Computed values

compound & symmetry & functional & result \\
\hline
NaBaInSb2 & I-4m2 & r²SCAN+rVV10 & energy of formation -0.7 eV/atom \\
HfTa$_2$O$_7$ & Aem2 & PBE & net moment 0.0 μB/atom \\
NaCuHf$_2$Se$_5$ & Cmcm & PBE & density 6.35 g/cm³; energy above competing phases -6 meV/atom; cohesive energy 4.55 eV/atom \\
strontium magnesium tantalate & P$\bar{3}$m1 & r2SCAN & density 6.84 g/cm³; cohesive energy 6.55 eV/atom \\